First-principles data

* TiAu2Sn (P4/mmm): r²SCAN ΔE_f -0.25 eV atom⁻¹
* MgHfF6 (Fm-3m): LDA bulk modulus K 93 GPa
* Cl2 Pt1 S2 (No. 12): PET-MAD-S 1.6+D3(BJ) (machine-learned potential) atomic volume 20.7 Å3/atom
* Mg1 Sb1 Tl1 (No. 129): r²SCAN lowest optical-branch frequency at the BZ center (negative for an imaginary mode) 38.11 cm^-1
* C2 N1 O3 Y6 (No. 12), external pressure of 6 GPa: SevenNet-0 (machine-learned potential) (remark: without LO-TO splitting) highest Γ-point phonon frequency 495 cm^-1
* Pt1 Ru1 Sc1 Zr1 (No. 216), under biaxial strain of +2% in the (001) plane, other dimensions fixed: PBEsol lowest optical-branch frequency at the BZ center (negative for an imaginary mode) 98.20 cm^-1
* LuGeBi (Cmcm): r²SCAN atomic volume 24.5 Å3/atom
* Al1 O3 Sc1 (No. 11), under biaxial strain of +3% in the (100) plane, other dimensions fixed: HSE06+BSE binding energy of the lowest zero-momentum exciton 1.373 eV, E_X (lowest bright state) 5.254 eV, real part of the complex refractive index at 589 nm with excitonic effects 1.941
* Ti5Cu3 (P-4m2): HSE06 theoretical energy gap 0.00 eV
* B4 C1 O4 (No. 82): LDA ΔE_f -2.05 eV atom⁻¹
* Al1 B2 Ga1 P4 (No. 38): SevenNet-l3i5 (machine-learned potential) bulk modulus K 137 GPa
* RbKNa2SeS (Imm2): r²SCAN+D4 CBM effective mass 0.29 mₑ